We ran r2SCAN meta-GGA on Y5Si3 [P63/mcm] and found that its D(E) averaged from about 0.4 eV below to about 0.4 eV above EF is 0.554 states/eV per atom.
When Mg substituting for Li in Li3Ag [P63/mmc] (1 in 18) is calculated with optB88-vdW, the D(E) averaged from about 0.4 eV below to about 0.4 eV above EF is 0.328 states/eV per atom.
When rhombohedral HfTi2N3 [R32, #155] is calculated with DFT (PBEsol), the D(E) averaged from about 0.4 eV below to about 0.4 eV above EF is 0.678 states/eV per atom, the spin polarisation near the Fermi level is 1.45 %, the max. atomic spin moment ms is 0.023 μ_B and the formation energy referenced to the P-6m2 phases of TiN and HfN is 9.757 meV atom⁻¹.
When Hf4Co7Ge6 [Im-3m] is calculated with PBE+rVV10L, the D(E) averaged from about 0.4 eV below to about 0.4 eV above EF is 0.457 states/eV per atom.